Simulation summary

Calculations on CoCu (R-3m, No. 166) with DFT (PBEsol) yield a near-Fermi-level density of states (DOS, window half-width ≈ 0.2 eV) of 0.971 states/eV per atom, an average Fermi velocity of 3.471 10⁵ m/s, an electron spin polarization in an energy window around E$_{F}$ of -64.62 % and a maximum site-projected spin moment of 1.645 μB.